DFT results

- C10H12BrNO3S [P21]: r2SCAN+rVV10 K_0 12 GPa
- CrBON [Pmc21]: DFT-r2SCAN K_0 188 GPa
- Ti2Rh9Pd [P4/mmm]: DFT-r2SCAN K_0 252 GPa
- Ti3NiPt2Ga2Al [Amm2]: DFT-r2SCAN K_0 169 GPa
- MoCoP [Pnma]: DFT-r2SCAN K_0 265 GPa
- SrBiRuO6 [P-31c]: DFT-r2SCAN K_0 92 GPa
- SrIn2S4 [Fddd]: r2SCAN+rVV10 K_0 41 GPa
- VMoAs2 [Pmc21]: DFT-r2SCAN K_0 131 GPa
- MnGaRuO6 [P42nm]: r2SCAN+U K_0 232 GPa
- HfGa2 [I41/amd]: DFT-r2SCAN K_0 115 GPa
- YSc2Ru3 [P4/mmm]: DFT-r2SCAN K_0 139 GPa
- Mn2CrO5 [P2/c]: r2SCAN+U K_0 197 GPa